cubic YMo4Cu3O12 [Im-3, No. 204] / DFT-r2SCAN / volume 10.7 Å³/atom
monoclinic Cd8Se7Te [Pm, No. 6], S_Se (site 4 of 5), on 1 of 14 sublattice sites / DFT-PBEsol / calculated widest gap near the Fermi level 0.549 eV / calculated gap between filled and empty levels 0.549 eV